Crystal	Space group	Case	Method	Remark	Result
Al0.375Ga0.625N/In0.1875Al0.8125N on In0.1875Al0.8125N(0001)	-	-	HSE06 with spin–orbit coupling	this method failed a lab check: barrier for holes	valence-band offset (Al0.375Ga0.625N minus In0.1875Al0.8125N) 0.145 eV
Tl3Ac2NpS6	C2/m	-	r2SCAN+rVV10 shifted to the HSE06 gap	-	theoretical E_onset − Eg 0.07 eV; ideal PCE at 0.5 μm absorber thickness (direct transitions only) 10.0 %
CsRb2IrF6	Pmmn	193Ir Mössbauer spectrum	DFT (r2SCAN)	-	QS(Ir) 0.12 mm/s; principal EFG component Vzz at the Ir site 0.74 ×10²¹ V/m²; asymmetry parameter of the electric field gradient at Ir 0.20
Ca5Sn3O	I4/mcm	-	DFT (r2SCAN)	-	elastic tensor component C66 23.2 GPa
Sr2PdAuIn4	Amm2	197Au Mössbauer spectroscopy	DFT (r2SCAN)	-	QS(Au) 1.22 mm/s; principal EFG component Vzz at the Au site 10.0 ×10²¹ V/m²; asymmetry parameter of the electric field gradient at Au 0.97
BaPtIO6	P312	-	DFT (r2SCAN)	-	nearest-neighbour Pt–O distance 2.01 Å; nearest-neighbour I–O distance 2.03 Å; nearest-neighbour Ba–O distance 2.69 Å
roterbärite (BiCuPdSe3)	-	bismuth antisite on the palladium site (Bi_Pd)	DD-RSH-CAM	-	donor level (1+/0) above Ev 0.49 eV; donor level (1+/0) below Ec 0.54 eV; acceptor level (0/1-) above Ev 0.53 eV; acceptor level (0/1-) below Ec 0.51 eV
SrO	P63/mmc	-	DFT (r2SCAN)	-	αh 3.88; polaron binding energy for holes 239 meV
ZrCrIn5	P4/mmm	-	r2SCAN with spin–orbit coupling	-	magnetic anisotropy energy density 0.24 MJ/m³; MCA energy 0.24 meV per magnetic atom
CuHg2BS4	I-4	fluorine atom occupying a sulfur lattice site (F_S)	hybrid DFT (HSE06)	-	transition level (1+/1-) above Ev 0.93 eV; transition level (1+/1-) below Ec 0.32 eV
SnS0.25Te0.75	Pnma	random alloy	hybrid DFT (HSE06)	-	theoretical Eg^SOC 0.69 eV; theoretical minimum direct band gap 1.18 eV; theoretical bowing parameter b of the energy gap -0.01 eV
a-Te0.49S0.38Sb0.13	-	-	r2SCAN+rVV10	-	energy of formation from the elements 0.027 eV/atom
Ni5Pt2Zn2	P-1	-	DFT (r2SCAN)	-	principal EFG component Vzz at the Pt site 3.93 ×10²¹ V/m²; asymmetry parameter of the electric field gradient at Pt 0.67
Ba3YPd2O9	P63/mmc	-	DFT (r2SCAN)	-	spin-wave stiffness coefficient 252 meV Å²; micromagnetic exchange constant 0.42 pJ/m
SrCaZn	I4mm	-	DFT (r2SCAN)	-	Sr 4d projected DOS at the Fermi level (states/eV per Sr atom) 0.69; Ca 3d projected DOS at the Fermi level (states/eV per Ca atom) 0.60; Zn 3d projected DOS at the Fermi level (states/eV per Zn atom) 0.005
SrCu2(BO3)2	I-42m	T/K = 300	DFT (r2SCAN)	-	phonon thermal conductivity (κph) 2.0 W/(m·K); lattice thermal conductivity including grain-boundary scattering (100 nm grains) 1.9 W/(m·K); thermal diffusivity of the lattice 0.88 mm²/s; heat-capacity-weighted anharmonic phonon linewidth as a percentage of frequency 4.2
Mg6AuGa2	Immm	-	DFT (r2SCAN)	-	principal EFG component Vzz at the Au site 5.45 ×10²¹ V/m²; asymmetry parameter of the electric field gradient at Au 0.30; absolute value of the nuclear quadrupole coupling constant of gold 72.1 MHz; Au NQR frequency ν_NQR (highest line) 36.6 MHz
2D heterostructure WSe2/PbBi2Te4	-	-	r2SCAN+rVV10	-	interface dipole energy -0.018 eV
Y2IrSi	Amm2	193Ir Mössbauer spectroscopy	DFT (r2SCAN)	-	QS(Ir) 3.35 mm/s; principal EFG component Vzz at the Ir site 20.0 ×10²¹ V/m²; asymmetry parameter of the electric field gradient at Ir 0.73
HgZr4S8	R-3m	-	r2SCAN+rVV10	-	principal EFG component Vzz at the Hg site -4.12 ×10²¹ V/m²; asymmetry parameter of the electric field gradient at Hg 0.00; absolute value of the nuclear quadrupole coupling constant of mercury 38.6 MHz; Hg NQR frequency ν_NQR (highest line) 19.3 MHz
VNi4Ir	C2/m	-	DFT (r2SCAN)	-	absolute value of the nuclear quadrupole coupling constant of iridium 169 MHz; Ir NQR frequency ν_NQR (highest line) 89.5 MHz
YMg2Cr3S8	R-3m	-	r2SCAN with spin–orbit coupling	-	μ_orb of Cr (spins ∥ c) -0.017 μ_B; local orbital moment on Cr for spin quantisation along the a axis -0.017 μ_B
W2Se3S	P-6m2	-	HSE06 with spin–orbit coupling	-	Sa (undoped, 600 K) -158 μV/K; Sa (undoped, 900 K) -114 μV/K
Ba2PdAuAl6	R-3m	-	DFT (r2SCAN)	-	principal EFG component Vzz at the Pd site -1.29 ×10²¹ V/m²
Y2PtAgAl4	Amm2	-	DFT (r2SCAN)	-	principal EFG component Vzz at the Pt site 13.3 ×10²¹ V/m²; asymmetry parameter of the electric field gradient at Pt 0.03; asymmetry parameter of the electric field gradient at Ag 0.40
tetragonal Zr3Te(100) deposited on B1 MgO(100)	-	-	r2SCAN+rVV10 with HSE06 band edges	this method failed a lab check: a barrier's change between two metals on one substrate	ΦBn 2.12 eV
AuIn5Se8	P-42m	197Au Mössbauer spectroscopy	r2SCAN+rVV10	-	QS(Au) 0.06 mm/s; principal EFG component Vzz at the Au site 0.55 ×10²¹ V/m²; asymmetry parameter of the electric field gradient at Au 0.00
Sr2NiNbO6	I4/m	-	r2SCAN+U	-	universal anisotropy index A^U 0.50
SrHfO3	Pnma	niobium atom occupying a hafnium lattice site (Nb_Hf), growth conditions most conducive to defect formation	r2SCAN with HSE06 band edges	further charges may be stable	defect formation energy of the +1 charge state for EF at the valence band edge -3.97 eV; defect formation energy of the 0 charge state for EF at the valence band edge 0.52 eV; defect formation energy of the -1 charge state for EF at the valence band edge 5.40 eV; defect formation energy of the -2 charge state for EF at the valence band edge 10.78 eV; defect formation energy of the -3 charge state for EF at the valence band edge 17.48 eV
KAu2O4	I41/a	197Au Mössbauer spectrum	DFT (r2SCAN)	-	QS(Au) 1.75 mm/s; principal EFG component Vzz at the Au site 16.2 ×10²¹ V/m²; asymmetry parameter of the electric field gradient at Au 0.33
FePt	C2/m	-	DFT (r2SCAN)	-	asymmetry parameter of the electric field gradient at Fe 0.29; principal EFG component Vzz at the Pt site 4.22 ×10²¹ V/m²; asymmetry parameter of the electric field gradient at Pt 0.90
Rb4K2Hg2O	C2/m	-	DFT (r2SCAN)	-	spin polarisation at the Fermi level -3 %